Simulation summary

We ran r2SCAN with HSE06 band edges on interstitial N in Hf2(CN2)N2 [P-3m1] (remark: further charges may be stable) and found that its transition level ε(3+/2+) measured from the VBM is 0.70 eV, its transition level ε(3+/2+) measured down from the CBM is 2.85 eV, its transition level ε(2+/+) measured from the VBM is 0.75 eV, its transition level ε(2+/+) measured down from the CBM is 2.79 eV, its transition level ε(+/-) measured from the VBM is 1.04 eV and its transition level ε(+/-) measured down from the CBM is 2.50 eV.
When a (10-11) slab of NiCuSb2 [P-3m1] (Sb termination above Cu and, on the other side, Ni termination above Sb) is calculated with r2SCAN, the mean specific surface energy is 0.95 J m-2 and the average isotropic surface stress (positive = tensile) is 0.8 N/m.
When a random alloy of Cr0.75Zn0.25Pt3 [Pm-3m] is calculated with r2SCAN, the average Cr–Pt bond length is 2.75 Å and the average Zn–Pt bond length is 2.76 Å.
When the (110) surface of TiCu2 [Cmcm] (ending in Cu over Ti) is calculated with r2SCAN, the sphere-integrated magnetisation of the outermost titanium atoms is 0.68 μB.
We ran r2SCAN on a (10-1) slab of X2-Er2SiO5 [C2/c] (O termination above O and Er, from the bulk band edges) (remark: 4f levels left out) and found that its E_vac − E_CBM is 2.1 eV.
When a (110) slab of NaZn(SO4)F [C2/c] (O termination above NaSO) is calculated with r2SCAN, the surface energy per unit area is 0.5 J m-2.
We ran r2SCAN on MoN2 [P-6m2] and found that its E_form is -0.4 eV per atom.
We ran r2SCAN with HSE06 band edges on substitutional Ni on the Ti site in PbTiO3 [C2/c] (4e site (0, 0.7, 0.25)) (remark: further charges may be stable) and found that its unpaired-spin count for q = -4 is 0.00.
We ran HSE06 on substitutional O on the F site in fluorite CaF2 and found that its transition level ε(2+/+) measured from the VBM is 0.32 eV, its transition level ε(2+/+) measured down from the CBM is 9.13 eV, its transition level ε(+/0) measured from the VBM is 2.11 eV, its donor ionization energy (+/0) is 7.34 eV, its acceptor ionization energy (0/-) is 4.23 eV and its transition level ε(0/-) measured down from the CBM is 5.22 eV.
When a (001) slab of YMnRuSi2 [I-4m2] (half a layer of Y termination above Si) is calculated with r2SCAN, the sphere-integrated magnetisation of the outermost manganese atoms is 3.05 μB.
When a Mg-on-Si antisite in Mg2SiO4 [P-3m1] is calculated with r2SCAN with HSE06 band edges (remark: further charges may be stable), the transition level ε(-/2-) measured from the VBM is 3.14 eV and the transition level ε(-/2-) measured down from the CBM is 3.52 eV.
We ran r2SCAN on the dilute limit of Ni doping in perovskite Ti3AlN (remark: it replaces Al) and found that its solution enthalpy at the solid solubility limit is 0.61 eV and its ΔV on adding the solute is -4.1 Å³ per solute atom.
We ran r2SCAN on a (001) slab of beta-Zr2O(PO4)2 (O termination above P, from the bulk band edges) and found that its ionization potential (IP) is 10.2 eV.
When a (001) slab of Ca2ZnAl3 [Cm] (Ca termination above Zn) is calculated with r2SCAN, the WF is 2.6 eV.
We ran r2SCAN+U on a (001) slab of stibivanite-2O (VSb2O5) (half a layer of O termination above half a layer of Sb, half a layer of V, half a layer of O, half a layer of O, O, half a layer of O, half a layer of V, half a layer of Sb, 2 Sb, V, 2 O, half a layer of O and 4 O, from the bulk band edges) and found that its E_vac − E_CBM is 3.1 eV.
When a Zn-on-In antisite in AgZn2InTe4 [I-42m] is calculated with r2SCAN+rVV10 with HSE06 band edges, the acceptor ionization energy (0/-) is 0.05 eV and the transition level ε(0/-) measured down from the CBM is 1.48 eV.